First-principles data

At the r2SCAN+rVV10 level, K on Ge's site in cristobalite-like GeSe2 (space group I-42d) (remark: this charge state isn't settled) shows a d_min(K–Se), q = 0 of 2.93 Å, a K off-site displacement, q = 0 of 2.77 Å, a d_min(K–Se), q = -1 of 2.89 Å, a K off-site displacement, q = -1 of 2.91 Å, a d_min(K–Se), q = -3 of 2.97 Å and a K off-site displacement, q = -3 of 0.12 Å.